First-principles data

Formula & Symmetry & Method & Result \\
\hline
Ta₂Ga & I4/mcm, #140 & r²SCAN & atomic volume 16.8 A^3/atom \\
ThCu4Al8 & I4/mmm & r²SCAN & N(E_F) 0.36 per eV per atom \\
Cs2GeSe3 & C2/m & r2SCAN+rVV10 & electron effective mass along a direction 21° from [101] 1.3 m_0; conduction-band effective mass along b 1.9 m_0; electron effective mass along [101̄] 3.5 m_0 \\
LaRh₂Bi & Pnma, #62 & r²SCAN & unscreened Drude plasma energy 2.96 eV; smallest eigenvalue of the unscreened plasma frequency tensor 2.52 eV; lowest plasmon energy ħω_pl 11.13 eV; Q_LSP (−ε′/ε″) at 633 nm 0.26; percentage of solar radiation absorbed by an opaque slab 41 %; light transmittance τ_v of a 10 nm layer 34 % \\